compound  case  theory  remark  vertical ionization potential [eV]
gaseous MeSO3H  name: methanesulfonic acid  r2SCAN-D4//ωB97X-D3(BJ)  this method's mean absolute error is over its lab check's limit  11.31